DFT-HSE06 gives tetragonal barium aluminum niobate (P4/mmm) a computed direct band gap of 2.173 eV.

DFT-HSE06 gives tetragonal ordered Rb2S0.5Se0.5 (P4/mmm) (ε_biax = +1% in the (001) plane, all other strains zero) a computed direct band gap of 2.748 eV, a total energy per atom referenced to zero strain of 0.802 meV per atom and an average of the two in-plane principal stresses (tension taken as positive) of 0.363 GPa.